Simulation summary

Q: What does GGA-PBEsol give for a neutral C interstitial in Ti5Ru6Al (space group Immm) (24-atom cell)?
A: The average DOS within approximately ±0.4 eV of the Fermi level is 0.403 states/eV per atom.

Task: estimate the r²SCAN result for molybdenum-site tantalum in A15 Mo<sub>3</sub>Ir (16.7% Ta).
Answer: average DOS within approximately ±0.4 eV of the Fermi level 0.996 states/eV per atom

Task: estimate the r2SCAN+rVV10 result for Fe substituting for Cr in WMo2Cr (space group P4/mmm) (1 in 8) (remark: doubtful: the cells may be in different spin or electronic states, so their differences needn't come from the stated change).
Answer: average DOS within approximately ±0.4 eV of the Fermi level 0.568 states/eV per atom, DOS spin polarization near E<sub>F</sub> 7.87 % and total spin moment per cell 3.981 Bohr magnetons

Task: estimate the r²SCAN result for neutral antisite vanadium on the titanium sublattice in TiV<sub>2</sub>Sb (space group P4<sub>2</sub>/mmc) (32-atom cell).
Answer: average DOS within approximately ±0.4 eV of the Fermi level 1.102 states/eV per atom

Task: estimate the vdW-DF-cx result for Ni substituting for Zn (next to 4 Ge and 8 Pt) in MgPt4Zn2Ge (space group P4/mmm) (12.5% Ni).
Answer: average DOS within approximately ±0.4 eV of the Fermi level 0.286 states/eV per atom

Q: What does HSE12s give for germanium-site aluminum (next to 3 Cu and 6 Sc) in ScCuGe (space group P31m) (1 in 9)?
A: The average DOS within approximately ±0.4 eV of the Fermi level is 0.203 states/eV per atom.

Task: estimate the r²SCAN result for tellurium-site iodine in Pd<sub>6</sub>SnTe<sub>2</sub> (space group P-62m) (1 in 6).
Answer: average DOS within approximately ±0.4 eV of the Fermi level 0.417 states/eV per atom

Task: estimate the HSE12 result for Al substituting for Ti (3-fold site) in Ti8C5 (space group R-3m) (1 in 16).
Answer: average DOS within approximately ±0.4 eV of the Fermi level 0.284 states/eV per atom

Q: What does HSE03 give for a neutral La interstitial in La2Pt3Zn2 (space group P21/m) (28-atom cell)?
A: The average DOS within approximately ±0.4 eV of the Fermi level is 0.453 states/eV per atom.

Task: estimate the HSE06 result for manganese-site cobalt (site 2 of 3) in Mn<sub>4</sub>CrO<sub>8</sub> (space group C2/m) (1 in 8) (remark: not the ground state).
Answer: average DOS within approximately ±0.4 eV of the Fermi level 0.001 states/eV per atom, total spin moment per cell 34 Bohr magnetons and highest spin moment of any atom 4.336 Bohr magnetons

Q: What does MGGAC give for a neutral Si-on-Ge antisite in Zr2Ti2GeSi (space group P4mm) (24-atom cell)?
A: The average DOS within approximately ±0.4 eV of the Fermi level is 0.743 states/eV per atom.

Task: estimate the vdW-DF2 result for a neutral vacant indium site (site 4 of 5) in MgLa<sub>3</sub>In<sub>12</sub> (space group P4/mmm) (32-atom cell).
Answer: average DOS within approximately ±0.4 eV of the Fermi level 0.529 states/eV per atom